Relaxed structures from a DFT study of P on C's site at the Si core of the Lomer edge dislocation in SiC (F-43m)

They can include metastable forms and reference structures, such as a clean host or a free molecule. Learned potentials proposed many of the starting structures, and made any amorphous part.

The defect in the dipole's cell (C279PSi280, charge +1), relaxed in r2SCAN:
560
Lattice="15.3561 -15.482 -1.5404 15.3562 15.482 1.5401 0 0 12.3218" pbc="T T T"
Si 15.302 -13.823 0
C 13.91 -12.652 0
C 16.959 -12.726 0
Si 15.743 -9.396 0.001
Si 18.822 -9.438 0.003
Si 12.735 -9.318 0
Si 9.728 -9.206 0
C 14.275 -8.263 0
C 17.312 -8.303 0.001
C 20.425 -8.344 0.005
C 8.187 -8.193 0
C 11.269 -8.205 0
Si 6.649 -5.162 0
Si 9.726 -5.161 0
Si 12.737 -5.073 0
Si 15.737 -4.992 0.001
Si 18.824 -4.947 0.001
Si 21.967 -4.875 0.001
Si 25.12 -4.876 0.001
C 8.187 -4.174 0
C 5.177 -4.058 0
C 11.198 -4.058 0
C 14.171 -3.911 0.001
C 17.22 -3.863 0
C 20.342 -3.791 0
C 26.745 -3.791 0
C 23.544 -3.692 0
Si 7.026 -1.042 0.002
Si 9.348 -1.042 0.002
Si 4.131 -0.709 0.014
Si 12.243 -0.709 0.014
Si 1.102 -0.592 0.002
Si 15.273 -0.592 0.001
Si 18.367 -0.518 0
Si 28.721 -0.518 0
Si 21.555 -0.364 0
Si 25.533 -0.364 0
C 15.061 -14.908 1.54
Si 14.069 -11.564 1.54
Si 17.117 -11.632 1.541
C 18.756 -10.559 1.541
C 15.661 -10.489 1.54
C 12.676 -10.373 1.54
Si 8.187 -7.182 1.54
Si 11.272 -7.186 1.541
Si 14.287 -7.196 1.541
Si 17.325 -7.192 1.541
Si 20.431 -7.194 1.544
Si 23.544 -7.197 1.544
C 6.641 -6.174 1.54
C 9.734 -6.174 1.54
C 12.778 -6.117 1.541
C 15.789 -6.084 1.541
C 18.866 -6.072 1.542
C 21.988 -6.032 1.541
Si 8.187 -3.175 1.542
Si 5.247 -3.02 1.542
Si 11.128 -3.02 1.542
Si 14.054 -2.833 1.545
Si 17.105 -2.762 1.541
Si 20.261 -2.665 1.54
Si 26.827 -2.666 1.54
Si 23.544 -2.534 1.54
C 6.77 -2.048 1.541
C 9.605 -2.048 1.541
C 3.913 -1.774 1.549
C 12.461 -1.773 1.549
C 15.474 -1.676 1.542
C 18.566 -1.613 1.541
C 28.522 -1.613 1.54
C 21.775 -1.48 1.54
C 25.313 -1.48 1.54
Si 6.198 1.43 1.548
Si 10.177 1.43 1.548
Si 3.026 1.591 1.542
Si 13.349 1.59 1.542
Si 16.429 1.659 1.54
Si 19.444 1.758 1.54
Si 27.643 1.758 1.54
Si 22.256 2.087 1.54
Si 24.832 2.087 1.54
C 4.764 2.656 1.542
C 11.611 2.655 1.542
C 14.772 2.756 1.54
C 17.821 2.83 1.54
C 20.703 3.05 1.54
C 26.385 3.05 1.54
C 23.544 3.324 1.54
Si 12.909 6.044 1.543
Si 15.988 6.086 1.541
Si 18.996 6.164 1.541
Si 22.003 6.276 1.54
C 8.188 7.118 1.544
C 11.306 7.138 1.545
C 14.42 7.178 1.541
C 17.456 7.219 1.541
C 20.462 7.277 1.54
Si 18.994 10.409 1.541
Si 12.908 10.534 1.541
Si 15.994 10.489 1.541
C 14.511 11.619 1.541
C 17.56 11.57 1.542
C 8.188 2.425 1.578
Si 6.609 5.972 1.558
Si 9.766 5.972 1.558
Si 15.307 -13.822 3.081
C 13.913 -12.652 3.081
C 16.964 -12.726 3.081
Si 15.745 -9.396 3.08
Si 18.824 -9.439 3.08
Si 12.736 -9.319 3.08
Si 9.728 -9.206 3.08
C 14.275 -8.264 3.08
C 17.313 -8.304 3.08
C 20.429 -8.349 3.08
C 8.187 -8.193 3.08
C 11.27 -8.206 3.08
Si 6.649 -5.162 3.081
Si 9.726 -5.162 3.081
Si 12.736 -5.073 3.081
Si 15.736 -4.992 3.082
Si 18.822 -4.945 3.081
Si 21.967 -4.874 3.081
Si 25.121 -4.874 3.081
C 8.187 -4.174 3.081
C 5.177 -4.059 3.082
C 11.198 -4.059 3.081
C 14.17 -3.912 3.083
C 17.218 -3.861 3.081
C 20.341 -3.789 3.081
C 26.746 -3.79 3.081
C 23.544 -3.691 3.081
Si 7.036 -1.039 3.081
Si 9.338 -1.039 3.081
Si 4.165 -0.685 3.083
Si 12.21 -0.685 3.083
Si 1.115 -0.588 3.081
Si 15.261 -0.588 3.081
Si 18.362 -0.517 3.081
Si 28.726 -0.517 3.081
Si 21.553 -0.364 3.081
Si 25.534 -0.364 3.08
C 5.889 0.374 3.083
C 10.485 0.374 3.083
C 2.791 0.511 3.081
C 13.584 0.511 3.081
C 16.67 0.574 3.081
C 19.765 0.672 3.081
C 27.323 0.673 3.08
C 22.726 1.07 3.08
C 24.362 1.07 3.081
Si 8.188 3.583 3.108
Si 4.9 3.765 3.084
Si 11.475 3.765 3.084
Si 14.615 3.85 3.081
Si 17.662 3.918 3.081
Si 20.611 4.101 3.081
Si 26.477 4.101 3.08
Si 23.544 4.289 3.08
C 6.593 4.788 3.084
C 9.782 4.788 3.084
C 12.975 4.922 3.081
C 16.07 4.993 3.081
C 19.056 5.109 3.08
C 22.014 5.271 3.08
C 25.073 5.271 3.08
Si 11.3 8.287 3.084
Si 14.406 8.29 3.082
Si 17.444 8.286 3.081
Si 20.459 8.296 3.081
C 12.865 9.409 3.082
C 15.942 9.398 3.081
C 18.953 9.365 3.081
C 9.743 9.45 3.082
Si 17.677 12.649 3.085
Si 14.626 12.72 3.081
C 16.257 13.806 3.082
C 15.061 -14.908 4.621
Si 14.069 -11.564 4.621
Si 17.117 -11.632 4.62
C 18.756 -10.559 4.62
C 15.661 -10.489 4.621
C 12.676 -10.373 4.621
Si 8.187 -7.183 4.621
Si 11.272 -7.186 4.621
Si 14.287 -7.196 4.621
Si 17.325 -7.192 4.62
Si 20.431 -7.195 4.617
Si 23.544 -7.197 4.617
C 6.641 -6.175 4.621
C 9.734 -6.175 4.621
C 12.778 -6.118 4.621
C 15.79 -6.085 4.621
C 18.866 -6.073 4.62
C 21.988 -6.032 4.62
Si 8.187 -3.173 4.621
Si 5.249 -3.018 4.621
Si 11.126 -3.018 4.621
Si 14.048 -2.827 4.621
Si 17.102 -2.761 4.621
Si 20.26 -2.665 4.621
Si 26.828 -2.665 4.621
Si 23.544 -2.534 4.621
C 6.77 -2.047 4.621
C 9.605 -2.047 4.621
C 3.924 -1.763 4.621
C 12.45 -1.763 4.621
C 15.47 -1.674 4.621
C 18.563 -1.613 4.621
C 28.524 -1.613 4.621
C 21.774 -1.48 4.621
C 25.314 -1.48 4.621
Si 6.226 1.435 4.621
Si 10.149 1.435 4.621
Si 3.039 1.595 4.621
Si 13.336 1.595 4.621
Si 16.424 1.66 4.621
Si 19.443 1.758 4.621
Si 27.645 1.758 4.621
Si 22.256 2.087 4.621
Si 24.832 2.086 4.621
C 8.187 2.407 4.621
C 4.775 2.655 4.621
C 11.599 2.655 4.621
C 14.767 2.756 4.621
C 17.818 2.83 4.621
C 20.702 3.049 4.621
C 26.385 3.049 4.621
C 23.544 3.324 4.621
Si 6.618 5.956 4.621
Si 9.757 5.956 4.621
Si 12.907 6.043 4.621
Si 15.987 6.085 4.621
Si 18.995 6.163 4.621
Si 22.003 6.276 4.621
C 8.188 7.115 4.621
C 11.302 7.133 4.621
C 14.418 7.177 4.621
C 17.456 7.218 4.621
C 20.461 7.276 4.621
Si 18.995 10.409 4.621
Si 12.909 10.536 4.621
Si 15.995 10.49 4.622
C 14.513 11.621 4.621
C 17.561 11.57 4.623
Si 8.187 3.583 6.133
Si 15.302 -13.823 6.161
C 13.91 -12.652 6.161
C 16.959 -12.726 6.161
Si 15.743 -9.396 6.16
Si 18.822 -9.438 6.158
Si 12.735 -9.318 6.161
Si 9.728 -9.206 6.161
C 14.275 -8.263 6.161
C 17.312 -8.304 6.161
C 20.425 -8.344 6.156
C 8.187 -8.193 6.161
C 11.269 -8.205 6.161
Si 6.649 -5.162 6.16
Si 9.726 -5.162 6.16
Si 12.737 -5.073 6.16
Si 15.736 -4.993 6.16
Si 18.823 -4.947 6.16
Si 21.967 -4.875 6.16
Si 25.12 -4.875 6.16
C 8.187 -4.175 6.16
C 5.177 -4.059 6.16
C 11.198 -4.059 6.16
C 14.17 -3.912 6.159
C 17.219 -3.862 6.16
C 20.342 -3.79 6.161
C 26.746 -3.791 6.161
C 23.544 -3.692 6.161
Si 7.036 -1.039 6.16
Si 9.338 -1.039 6.16
Si 4.165 -0.685 6.159
Si 12.21 -0.685 6.159
Si 1.115 -0.588 6.161
Si 15.261 -0.588 6.161
Si 18.362 -0.517 6.161
Si 28.726 -0.517 6.161
Si 21.553 -0.364 6.161
Si 25.534 -0.364 6.161
C 5.889 0.374 6.159
C 10.485 0.374 6.159
C 2.791 0.511 6.16
C 13.584 0.511 6.16
C 16.67 0.574 6.161
C 19.765 0.672 6.161
C 27.322 0.673 6.161
C 22.726 1.07 6.161
C 24.362 1.07 6.161
Si 4.9 3.765 6.157
Si 11.475 3.765 6.157
Si 14.615 3.85 6.16
Si 17.662 3.918 6.161
Si 20.611 4.101 6.161
Si 26.477 4.101 6.161
Si 23.544 4.289 6.161
C 6.593 4.788 6.157
C 9.782 4.788 6.157
C 12.975 4.922 6.161
C 16.07 4.993 6.161
C 19.056 5.109 6.161
C 22.014 5.271 6.161
C 25.073 5.271 6.161
Si 11.3 8.287 6.158
Si 14.406 8.289 6.16
Si 17.444 8.286 6.161
Si 20.459 8.296 6.161
C 12.865 9.409 6.16
C 15.941 9.397 6.161
C 18.953 9.364 6.161
C 9.743 9.45 6.16
Si 14.629 12.721 6.161
Si 17.683 12.655 6.161
C 16.261 13.808 6.161
C 15.051 -14.91 7.701
Si 14.066 -11.564 7.701
Si 17.11 -11.632 7.7
C 18.753 -10.558 7.701
C 15.659 -10.487 7.701
C 12.674 -10.372 7.701
Si 8.188 -7.182 7.701
Si 11.272 -7.186 7.701
Si 14.287 -7.196 7.701
Si 17.325 -7.192 7.701
Si 20.433 -7.197 7.7
Si 23.544 -7.198 7.698
C 6.641 -6.174 7.701
C 9.734 -6.174 7.701
C 12.778 -6.117 7.701
C 15.79 -6.084 7.701
C 18.868 -6.075 7.701
C 21.988 -6.034 7.701
Si 8.187 -3.175 7.7
Si 5.247 -3.021 7.7
Si 11.128 -3.02 7.7
Si 14.054 -2.833 7.697
Si 17.105 -2.762 7.7
Si 20.261 -2.666 7.701
Si 26.827 -2.666 7.701
Si 23.544 -2.535 7.701
C 6.77 -2.048 7.701
C 9.605 -2.048 7.701
C 3.913 -1.774 7.692
C 12.461 -1.774 7.692
C 15.475 -1.676 7.7
C 18.566 -1.614 7.701
C 28.521 -1.614 7.701
C 21.775 -1.48 7.701
C 25.313 -1.48 7.701
Si 6.198 1.43 7.694
Si 10.177 1.43 7.694
Si 3.026 1.591 7.7
Si 13.349 1.591 7.7
Si 16.429 1.659 7.701
Si 19.444 1.758 7.701
Si 27.643 1.758 7.701
Si 22.256 2.087 7.701
Si 24.832 2.087 7.701
C 8.187 2.424 7.663
C 4.764 2.656 7.699
C 11.611 2.656 7.699
C 14.772 2.756 7.701
C 17.821 2.83 7.701
C 20.703 3.05 7.701
C 26.385 3.05 7.701
C 23.544 3.324 7.701
Si 6.609 5.972 7.683
Si 9.766 5.972 7.683
Si 12.909 6.043 7.699
Si 15.988 6.086 7.701
Si 18.996 6.164 7.701
Si 22.003 6.276 7.701
C 8.188 7.118 7.697
C 11.306 7.138 7.696
C 14.419 7.178 7.701
C 17.456 7.218 7.701
C 20.462 7.277 7.701
Si 18.994 10.408 7.701
Si 12.908 10.535 7.701
Si 15.995 10.489 7.7
C 14.512 11.62 7.701
C 17.561 11.57 7.699
Si 8.187 3.707 9.081
Si 15.29 -13.825 9.241
C 13.904 -12.651 9.241
C 16.939 -12.724 9.241
Si 15.743 -9.396 9.241
Si 18.823 -9.439 9.241
Si 12.735 -9.318 9.241
Si 9.728 -9.206 9.242
C 20.43 -8.351 9.241
C 14.275 -8.263 9.241
C 17.313 -8.304 9.241
C 8.187 -8.192 9.242
C 11.269 -8.205 9.242
Si 6.649 -5.162 9.242
Si 9.726 -5.162 9.241
Si 12.737 -5.073 9.241
Si 15.737 -4.993 9.241
Si 18.824 -4.948 9.241
Si 21.967 -4.876 9.241
Si 25.12 -4.876 9.241
C 8.187 -4.174 9.242
C 5.177 -4.058 9.241
C 11.198 -4.058 9.241
C 14.171 -3.912 9.24
C 17.22 -3.863 9.241
C 20.342 -3.791 9.241
C 26.745 -3.791 9.241
C 23.544 -3.692 9.241
Si 7.026 -1.042 9.239
Si 9.348 -1.042 9.24
Si 4.131 -0.709 9.228
Si 12.243 -0.709 9.228
Si 1.102 -0.592 9.24
Si 15.273 -0.592 9.24
Si 18.367 -0.518 9.241
Si 28.721 -0.518 9.241
Si 21.555 -0.364 9.241
Si 25.533 -0.364 9.241
C 5.827 0.334 9.218
C 10.547 0.334 9.218
C 2.771 0.503 9.239
C 13.604 0.504 9.239
C 16.68 0.572 9.241
C 19.769 0.672 9.241
C 27.319 0.672 9.241
C 22.726 1.07 9.241
C 24.361 1.07 9.241
Si 4.886 3.761 9.232
Si 11.489 3.761 9.232
Si 14.621 3.85 9.24
Si 17.665 3.918 9.241
Si 20.612 4.101 9.241
Si 26.476 4.101 9.241
Si 23.544 4.289 9.241
C 6.581 4.809 9.226
C 9.794 4.809 9.226
C 12.978 4.924 9.241
C 16.073 4.994 9.241
C 19.057 5.11 9.241
C 22.014 5.272 9.241
C 25.073 5.272 9.241
Si 11.298 8.285 9.24
Si 14.406 8.289 9.241
Si 17.444 8.286 9.241
Si 20.459 8.296 9.241
C 9.743 9.448 9.241
C 12.863 9.407 9.241
C 15.941 9.398 9.241
C 18.953 9.365 9.241
Si 17.676 12.649 9.237
Si 14.626 12.72 9.241
C 16.256 13.806 9.24
C 15.051 -14.91 10.782
Si 14.066 -11.564 10.782
Si 17.11 -11.632 10.783
C 18.753 -10.558 10.782
C 15.659 -10.487 10.782
C 12.674 -10.372 10.782
Si 8.188 -7.182 10.782
Si 11.272 -7.186 10.782
Si 14.287 -7.196 10.782
Si 17.325 -7.192 10.782
Si 20.433 -7.197 10.783
Si 23.544 -7.198 10.784
C 6.641 -6.174 10.782
C 9.734 -6.174 10.782
C 12.778 -6.117 10.782
C 15.79 -6.084 10.782
C 18.868 -6.075 10.782
C 21.988 -6.034 10.782
Si 8.187 -3.175 10.782
Si 5.246 -3.019 10.782
Si 11.129 -3.019 10.782
Si 14.056 -2.833 10.782
Si 17.107 -2.763 10.782
Si 20.262 -2.666 10.782
Si 26.826 -2.666 10.782
Si 23.544 -2.535 10.782
C 6.77 -2.045 10.782
C 9.604 -2.045 10.782
C 3.913 -1.772 10.782
C 12.462 -1.771 10.782
C 15.477 -1.677 10.782
C 18.567 -1.614 10.782
C 28.52 -1.614 10.781
C 21.775 -1.48 10.782
C 25.312 -1.481 10.782
Si 5.984 1.317 10.782
Si 10.391 1.317 10.782
Si 2.986 1.583 10.782
Si 13.389 1.583 10.782
Si 16.441 1.657 10.782
Si 19.448 1.757 10.782
Si 27.639 1.758 10.782
Si 22.257 2.087 10.782
Si 24.831 2.087 10.782
P 8.187 2.255 10.782
C 4.713 2.657 10.782
C 11.662 2.656 10.782
C 14.792 2.758 10.782
C 17.827 2.83 10.782
C 20.705 3.05 10.782
C 26.383 3.05 10.782
C 23.544 3.324 10.782
Si 6.621 5.965 10.782
Si 9.754 5.965 10.782
Si 12.908 6.042 10.782
Si 15.988 6.086 10.782
Si 18.996 6.164 10.782
Si 22.003 6.276 10.782
C 8.188 7.117 10.782
C 11.301 7.131 10.782
C 14.419 7.177 10.782
C 17.456 7.219 10.782
C 20.462 7.277 10.782
Si 18.994 10.409 10.782
Si 12.907 10.534 10.781
Si 15.994 10.489 10.781
C 14.511 11.619 10.781
C 17.56 11.57 10.78
C 5.827 0.334 12.346
C 10.547 0.334 12.346
C 2.771 0.503 12.324
C 13.604 0.504 12.324
C 16.68 0.572 12.322
C 19.769 0.672 12.322
C 27.319 0.672 12.322
C 22.726 1.07 12.322
C 24.361 1.07 12.322
Si 4.886 3.761 12.331
Si 11.489 3.761 12.331
Si 14.621 3.85 12.323
Si 17.665 3.918 12.322
Si 20.612 4.101 12.322
Si 26.476 4.101 12.322
Si 23.544 4.289 12.322
C 6.581 4.809 12.338
C 9.794 4.809 12.338
C 12.978 4.924 12.322
C 16.073 4.994 12.322
C 19.057 5.11 12.322
C 22.014 5.272 12.322
C 25.073 5.272 12.322
Si 11.298 8.285 12.323
Si 14.406 8.289 12.322
Si 17.444 8.286 12.322
Si 20.459 8.296 12.322
C 9.743 9.448 12.322
C 12.863 9.407 12.322
C 15.941 9.398 12.322
C 18.953 9.365 12.322
Si 17.675 12.649 12.322
Si 14.624 12.719 12.322
C 16.254 13.805 12.322
Si 8.188 3.707 12.482
